{"compound": "monoclinic ZrO2", "space_group": "P21/c", "system": "Nb on Zr's site next to a vacancy of O, charge +2, spin 1/2, on the O site with 3 Zr at a mean 2.09 Å, about C1 symmetry, nucleus: Nb with 6 O at 1.93 to 2.24 Å, part of the defect and with the most spin", "method": "DD-PBE0 on HSE06 geometries", "remark": "not checked against measurements", "eQV_zz/h of the ⁹³Nb nucleus [MHz]": 85.0}